* LaPd2Si2 in I4/mmm, tetragonal: RPBE volume 19.0 Å³/atom